DFT results

r²SCAN gives δ-AlK3F6 an average K Bader charge of 0.90 e, an average Al Bader charge of 2.63 e and an average F Bader charge of -0.89 e.

r²SCAN predicts that trigonal Cr2TlRb3O8 (P-3m1) has an average Rb Bader charge of 0.89 e, an average Tl Bader charge of 0.85 e, an average Cr Bader charge of 2.16 e and an average O Bader charge of -0.98 e.

r²SCAN+rVV10 gives orthorhombic ZrS3 (Cmcm) an average Zr Bader charge of 2.12 e and an average S Bader charge of -0.71 e.

r²SCAN gives orthorhombic Ga4MnY (Pmma) an average Y Bader charge of 1.60 e, an average Mn Bader charge of -0.06 e and an average Ga Bader charge of -0.39 e.

r²SCAN predicts that monoclinic ordered Au3In1.5Al0.5 (P2_1/m) has an average Au Bader charge of -0.71 e, an average In Bader charge of 0.77 e and an average Al Bader charge of 1.93 e.

r²SCAN+rVV10 gives 4H-NbSe2 (P-6m2) an average Nb Bader charge of 1.56 e and an average Se Bader charge of -0.78 e.

r²SCAN gives triclinic Sn2AuAg2 (P-1) an average Ag Bader charge of -0.08 e, an average Au Bader charge of -0.67 e and an average Sn Bader charge of 0.41 e.

r²SCAN predicts that Sc3Ru3Sn2Si (P-62m) has an average Sc Bader charge of 1.54 e, an average Ru Bader charge of -0.98 e, an average Sn Bader charge of -0.99 e and an average Si Bader charge of 0.28 e.

r²SCAN predicts that rhombohedral Zr2CN (R-3m) has an average Zr Bader charge of 2.03 e, an average C Bader charge of -2.15 e and an average N Bader charge of -1.90 e.

r²SCAN predicts that monoclinic Ga11AuBa (C2/m) has an average Ba Bader charge of 1.22 e, an average Au Bader charge of -0.92 e and an average Ga Bader charge of -0.03 e.

r²SCAN+rVV10 gives YAuSnSe3 (Pnma) an average Y Bader charge of 1.95 e, an average Au Bader charge of -0.19 e, an average Sn Bader charge of 1.02 e and an average Se Bader charge of -0.93 e.

r²SCAN gives tetragonal AlCu4Y2Ge3 (P-4m2) an average Y Bader charge of 1.72 e, an average Cu Bader charge of -0.65 e, an average Al Bader charge of 1.41 e and an average Ge Bader charge of -0.74 e.

r²SCAN predicts that Ti4V2In5 (P2/m) has an average Ti Bader charge of 0.96 e, an average V Bader charge of -0.51 e and an average In Bader charge of -0.57 e.

r²SCAN predicts that orthorhombic PdNb2Ta (Cmmm) has an average Ta Bader charge of 0.00 e, an average Nb Bader charge of 0.41 e and an average Pd Bader charge of -0.81 e.

r²SCAN predicts that tetragonal SnPd5Sb (P4/mmm) has an average Pd Bader charge of -0.28 e, an average Sn Bader charge of 0.82 e and an average Sb Bader charge of 0.58 e.

r²SCAN+rVV10 gives monoclinic HfIn2I4Br2 (C2/m) an average In Bader charge of 0.72 e, an average Hf Bader charge of 2.16 e, an average I Bader charge of -0.57 e and an average Br Bader charge of -0.65 e.

r²SCAN+rVV10 predicts that C6H14MgN8O14 (P-1) has an average Mg Bader charge of 1.78 e, an average C Bader charge of 0.62 e, an average O Bader charge of -0.84 e, an average N Bader charge of -0.20 e and an average H Bader charge of 0.56 e.

r²SCAN predicts that triclinic NbTi3AlCa5Si5O25 (P-1) has an average Ca Bader charge of 1.64 e, an average Al Bader charge of 2.61 e, an average Ti Bader charge of 2.40 e, an average Nb Bader charge of 2.93 e, an average Si Bader charge of 3.31 e and an average O Bader charge of -1.50 e.

r²SCAN predicts that monoclinic CaSb10O10S6 (C2/c) has an average Ca Bader charge of 1.66 e, an average Sb Bader charge of 1.69 e, an average O Bader charge of -1.31 e and an average S Bader charge of -0.91 e.

r²SCAN gives tetragonal Ti2Sc2CSb2 (I4/mmm) an average Sc Bader charge of 1.51 e, an average Ti Bader charge of 1.33 e, an average C Bader charge of -2.17 e and an average Sb Bader charge of -1.75 e.

r²SCAN+rVV10 gives monoclinic C19H18N2O (Cc) an average C Bader charge of 0.10 e, an average H Bader charge of 0.10 e, an average O Bader charge of -1.24 e and an average N Bader charge of -1.28 e.

r²SCAN gives CaFe2O4-type Y2SrO4 an average Sr Bader charge of 1.57 e, an average Y Bader charge of 2.18 e and an average O Bader charge of -1.48 e.

r²SCAN predicts that monoclinic Zn3Pd2Sr2 (C2/m) has an average Sr Bader charge of 1.31 e, an average Pd Bader charge of -1.07 e and an average Zn Bader charge of -0.16 e.

r²SCAN+rVV10 gives orthorhombic NbBa3As4 (Pnma) an average Ba Bader charge of 1.32 e, an average Nb Bader charge of 1.21 e and an average As Bader charge of -1.29 e.

r²SCAN predicts that rhombohedral BiMg2S (R-3m) has an average Mg Bader charge of 1.63 e, an average Bi Bader charge of -1.47 e and an average S Bader charge of -1.79 e.

r²SCAN gives orthorhombic AlAuPr (Pnma) an average Pr Bader charge of 1.49 e, an average Au Bader charge of -2.45 e and an average Al Bader charge of 0.96 e.

r²SCAN predicts that tetragonal Y4PS3 (I4/mmm) has an average Y Bader charge of 1.77 e, an average P Bader charge of -2.10 e and an average S Bader charge of -1.66 e.

r²SCAN gives Pd2Ag2Ga7 (C2/m) an average Pd Bader charge of -0.66 e, an average Ag Bader charge of -0.17 e and an average Ga Bader charge of 0.24 e.

r²SCAN+U+rVV10 predicts that monoclinic VAgCsBr6 (C2) has an average Cs Bader charge of 0.87 e, an average Ag Bader charge of 0.67 e, an average V Bader charge of 1.64 e and an average Br Bader charge of -0.53 e.

r²SCAN gives Cu7Zn4Al (P-1) an average Cu Bader charge of -0.29 e, an average Zn Bader charge of 0.12 e and an average Al Bader charge of 1.51 e.

r²SCAN gives rhombohedral KZn2BO3Br2 (R32) an average K Bader charge of 0.86 e, an average Zn Bader charge of 1.29 e, an average B Bader charge of 2.42 e, an average O Bader charge of -1.49 e and an average Br Bader charge of -0.70 e.

r²SCAN gives monoclinic Nb2Sc3C4 (C2/m) an average Sc Bader charge of 1.71 e, an average Nb Bader charge of 1.36 e and an average C Bader charge of -1.96 e.